Simulation summary

Ag2HgGeS4 [I-42m]
functional: the study of doping limits (r²SCAN, against HSE06's band edges)
p-type Fermi-level pinning energy above the valence-band maximum: 0.38 eV
n-type doping limit below the CBM: 0.10 eV

AgZn2IrO4 (silver zinc iridium oxide) [P-3m1, trigonal]
functional: the study of doping limits (r²SCAN, against HSE06's band edges)
p-type Fermi-level pinning energy above the valence-band maximum: -2.31 eV
n-type doping limit below the CBM: 0.97 eV

Ba3Tl2P4 [C2/c]
functional: the study of doping limits (r²SCAN, against HSE06's band edges)
p-type Fermi-level pinning energy above the valence-band maximum: 0.11 eV

RbKSn2O3 [R-3m]
functional: the study of doping limits (r²SCAN+rVV10, against HSE06's band edges)
p-type Fermi-level pinning energy above the valence-band maximum: -0.81 eV
n-type doping limit below the CBM: -0.02 eV

ordered Mg0.5Hg0.25Zn0.25S [I-42m, tetragonal]
functional: the study of doping limits (r²SCAN, against HSE06's band edges)
p-type Fermi-level pinning energy above the valence-band maximum: 0.39 eV
n-type doping limit below the CBM: 0.07 eV

CsInSb (cesium indium antimonide) [C2/m, monoclinic]
functional: the study of doping limits (r²SCAN+rVV10, against HSE06's band edges)
p-type Fermi-level pinning energy above the valence-band maximum: -0.82 eV
n-type doping limit below the CBM: -0.45 eV

LuY3S6 (lutetium yttrium sulfide) [P21/m, monoclinic]
functional: the study of doping limits (r²SCAN+rVV10, against HSE06's band edges)
p-type Fermi-level pinning energy above the valence-band maximum: 0.06 eV
n-type doping limit below the CBM: -1.06 eV

ordered SrSn0.5Ge0.5Te2 [R-3m, rhombohedral]
functional: the study of doping limits (r²SCAN, against HSE06's band edges)
p-type Fermi-level pinning energy above the valence-band maximum: 0.36 eV
n-type doping limit below the CBM: 1.13 eV

ordered Cd0.5Zn0.5S [R32, rhombohedral]
functional: the study of doping limits (r²SCAN+rVV10, against HSE06's band edges)
p-type Fermi-level pinning energy above the valence-band maximum: -0.36 eV
n-type doping limit below the CBM: -0.05 eV

Li3Ba4CuAs4 (lithium barium copper arsenide) [P63/mmc, hexagonal]
functional: the study of doping limits (r²SCAN, against HSE06's band edges)
p-type Fermi-level pinning energy above the valence-band maximum: -0.52 eV
n-type doping limit below the CBM: 0.45 eV

Lu2ZnSe4 (lutetium zinc selenide) [P63mc, hexagonal]
functional: the study of doping limits (r²SCAN, against HSE06's band edges)
p-type Fermi-level pinning energy above the valence-band maximum: 0.07 eV
n-type doping limit below the CBM: -0.26 eV

KNa2Li6Sb3 (potassium sodium lithium antimonide) [Immm, orthorhombic]
functional: the study of doping limits (r²SCAN, against HSE06's band edges)
p-type Fermi-level pinning energy above the valence-band maximum: -0.61 eV
n-type doping limit below the CBM: 0.84 eV

CuSi2P3 [Cmc21, orthorhombic]
functional: the study of doping limits (r²SCAN, against HSE06's band edges)
p-type Fermi-level pinning energy above the valence-band maximum: -0.40 eV
n-type doping limit below the CBM: -0.11 eV

K2NaSc9In6Se18 [Cmcm, orthorhombic]
functional: the study of doping limits (r²SCAN+rVV10, against HSE06's band edges)
p-type Fermi-level pinning energy above the valence-band maximum: -0.59 eV
n-type doping limit below the CBM: 1.02 eV

Ba2HfO4 (barium hafnium oxide) [I4/mmm, tetragonal]
functional: the study of doping limits (r²SCAN+rVV10, against HSE06's band edges)
p-type Fermi-level pinning energy above the valence-band maximum: 0.62 eV
n-type doping limit below the CBM: -0.39 eV

CdSe2 [Pbca]
functional: the study of doping limits (r²SCAN, against HSE06's band edges)
p-type Fermi-level pinning energy above the valence-band maximum: -0.34 eV
n-type doping limit below the CBM: 0.51 eV

Cs2NiTe2 (cesium nickel telluride) [Cmmm, orthorhombic]
functional: the study of doping limits (r²SCAN+rVV10, against HSE06's band edges)
p-type Fermi-level pinning energy above the valence-band maximum: -0.95 eV
n-type doping limit below the CBM: 0.49 eV

As2O5 [P212121, orthorhombic]
functional: the study of doping limits (r²SCAN, against HSE06's band edges)
p-type Fermi-level pinning energy above the valence-band maximum: 1.36 eV

Na2CaHfTe4 (sodium calcium hafnium telluride) [P2/m, monoclinic]
functional: the study of doping limits (r²SCAN, against HSE06's band edges)
p-type Fermi-level pinning energy above the valence-band maximum: 0.15 eV
n-type doping limit below the CBM: -0.17 eV

Hg36O35(O3) [C2]
functional: the study of doping limits (r²SCAN+rVV10, against HSE06's band edges)
p-type Fermi-level pinning energy above the valence-band maximum: 1.43 eV
n-type doping limit below the CBM: 0.91 eV
min(n-type doping limit below CBM, p-type doping limit above VBM): 0.91 eV

K15Sc7Ir8O30 [C2/m]
functional: the study of doping limits (r²SCAN, against HSE06's band edges)
p-type Fermi-level pinning energy above the valence-band maximum: -1.17 eV
n-type doping limit below the CBM: 3.24 eV

Ga2Ti2Sn2O9 (gallium titanium tin oxide) [Pbam, orthorhombic]
functional: the study of doping limits (r²SCAN, against HSE06's band edges)
p-type Fermi-level pinning energy above the valence-band maximum: 1.25 eV
n-type doping limit below the CBM: 0.77 eV
min(n-type doping limit below CBM, p-type doping limit above VBM): 0.77 eV

SrLu2S4 [Pnma]
functional: the study of doping limits (r²SCAN+rVV10, against HSE06's band edges)
p-type Fermi-level pinning energy above the valence-band maximum: -0.22 eV
n-type doping limit below the CBM: -0.81 eV
larger of the n-type and p-type doping limits: -0.22 eV

PbBe3O4 (lead beryllium oxide) [P-62c, hexagonal]
functional: the study of doping limits (r²SCAN, against HSE06's band edges)
p-type Fermi-level pinning energy above the valence-band maximum: 0.88 eV
n-type doping limit below the CBM: 2.05 eV

CsBaSb (cesium barium antimonide) [Pnma, orthorhombic]
functional: the study of doping limits (r²SCAN+rVV10, against HSE06's band edges)
p-type Fermi-level pinning energy above the valence-band maximum: 0.18 eV
n-type doping limit below the CBM: 0.07 eV

CsDyS2 (cesium dysprosium sulfide) [P63/mmc, hexagonal]
functional: the study of doping limits (r²SCAN+rVV10, against HSE06's band edges)
p-type Fermi-level pinning energy above the valence-band maximum: -0.25 eV
n-type doping limit below the CBM: -0.97 eV
larger of the n-type and p-type doping limits: -0.25 eV

Tl2(CN2)3 [R-3c, rhombohedral]
functional: the study of doping limits (r²SCAN, against HSE06's band edges)
p-type Fermi-level pinning energy above the valence-band maximum: 2.10 eV

MgSn3O7 (magnesium tin oxide) [P-1, triclinic]
functional: the study of doping limits (r²SCAN, against HSE06's band edges)
p-type Fermi-level pinning energy above the valence-band maximum: 1.73 eV
n-type doping limit below the CBM: -0.65 eV

YICl2 [Cmcm, orthorhombic]
functional: the study of doping limits (r²SCAN+rVV10, against HSE06's band edges)
p-type Fermi-level pinning energy above the valence-band maximum: 0.64 eV
n-type doping limit below the CBM: -0.82 eV

Mg2NCl [R-3m, rhombohedral]
functional: the study of doping limits (r²SCAN, against HSE06's band edges)
p-type Fermi-level pinning energy above the valence-band maximum: 1.01 eV
n-type doping limit below the CBM: 0.16 eV

ordered In0.25Ga0.25Al0.5P [Pmn21, orthorhombic]
functional: the study of doping limits (r²SCAN, against HSE06's band edges)
p-type Fermi-level pinning energy above the valence-band maximum: -0.42 eV
n-type doping limit below the CBM: -0.37 eV
larger of the n-type and p-type doping limits: -0.37 eV

ordered In0.875Al0.125As [P3m1, trigonal]
functional: the study of doping limits (r²SCAN+rVV10, against HSE06's band edges)
p-type Fermi-level pinning energy above the valence-band maximum: -0.66 eV
n-type doping limit below the CBM: -0.90 eV